LDA run on MoSbBi (space group I4/mmm), biaxial ε_∥ = +1.5%, (001) plane finished: calculated bandgap energy = 0.00 eV
PET-MAD-S 1.6 (machine-learned potential) run on Mg2Pb2SnS5 (space group R3m), at 1 GPa finished: V/N = 22.3 Å³ per atom
r2SCAN run on Sn3GeSe4 (space group Cm), under an applied pressure of 1.5 GPa finished: lowest zone-center optical phonon frequency (negative if imaginary) = 18.99 cm⁻¹
HISS run on TiNi4Cu (space group F-43m) finished: calculated bandgap energy = 0.00 eV
SevenNet-0 (machine-learned potential) run on CaRh3SnGe (space group P-6m2) finished: V/N = 19.0 Å³ per atom
HSE06 run on YAlF6 (space group Fm-3m), under biaxial strain of +3% in the (001) plane, other dimensions fixed finished: calculated minimum direct energy gap = 9.210 eV, energy difference ΔE with respect to the unstrained lattice = 21.71 meV/atom, direction-averaged in-plane stress σ_ip (positive for tension) = 6.806 GPa
r2SCAN run on SnZn4S5 (space group Imm2) finished: calculated bandgap energy = 1.04 eV
GAM run on NiPtAl2 (space group P4/mmm) finished: V/N = 13.5 Å³ per atom
PBEsol run on Ag2SiTe3 (space group C2/c) (remark: without LO-TO splitting) finished: maximum zone-center phonon frequency (no LO-TO splitting) = 346 cm⁻¹
LDA run on Hf2CuIn (space group P4/mmm) finished: formation enthalpy = -0.18 eV per atom
PET-MAD-S 1.6 (machine-learned potential) run on Cu6AlGa (space group P-6m2) finished: Voigt–Reuss–Hill shear modulus = 65.70 GPa, VRH Young's modulus = 168.7 GPa, single-crystal elastic constant C11 = 218.6 GPa, single-crystal elastic constant C12 = 101.9 GPa, single-crystal elastic constant C13 = 70.57 GPa, single-crystal elastic constant C33 = 249.2 GPa
LAK run on LaCoAl (space group C2/m) finished: electronic DOS in a window of about ±0.2 eV centered on the Fermi energy = 0.576 states/eV per atom